PdGeF6 [P-31c]; r2SCAN; NN Ge–F separation 1.81 Å; NN Pd–F separation 2.19 Å